PBEsol against the same structure run on silver rhenium oxide AgReO₄ (P3₁21, no. 152), compare: structure finished: relative energy ΔE_PBEsol referenced to the lower-energy structure reported for the trial = 28 meV/atom
PBEsol against the same structure run on L21 InPd₂Y, compare: structure finished: relative energy ΔE_PBEsol referenced to the lower-energy structure reported for the trial = 1 meV/atom
PBEsol against the same structure run on yttrium palladium boride Y₂Pd₆B (P4/mmm, no. 123), compare: structure finished: relative energy ΔE_PBEsol referenced to the lower-energy structure reported for the trial = 49 meV/atom
PBEsol against the same structure run on sodium zinc phosphide NaZnP (P4/nmm, no. 129), compare: structure finished: relative energy ΔE_PBEsol referenced to the lower-energy structure reported for the trial = 2 meV/atom